Simulation summary

Si hopping along Si⁰-Si²⁺-O at a Si(111)/SiO2 interface, model A (entry 9: Si-Si 2.35 Å, Si-O-Si 130°) by PET-MAD (a learned potential) -> formation energy referenced to the atom in crystalline Si 3.19 eV, ΔE of the hop -0.178 eV
oxygen migration pathway Ge–BH–Si(IV), with Ge in place of Si(IV) and BH in place of O, in the amorphous SiO2 network at a strain of +5.0% (model C, across site 46, 162° Si–O–Si angle) by PET-MAD (a learned potential) -> formation energy referenced to the atom in crystalline Si -0.675 eV, ΔE of the hop -3.86 eV
O–Si(IV)–O hop of sulfur around site 80 (∠Si–O–Si = 138° and 139°) in model C of amorphous SiO2 by PET-MAD (a learned potential) -> formation energy referenced to the atom in crystalline Si 2.47 eV, ΔE of the hop -0.0541 eV
single As jump along O-Si-O (central Si in the +4 oxidation state) at the SiO2-on-Si(111) interface (model A, site no. 7, Si-O-Si bond angles 131° and 127°) by PET-MAD (a learned potential) -> formation energy referenced to the atom in crystalline Si 4.48 eV, ΔE of the hop 0.430 eV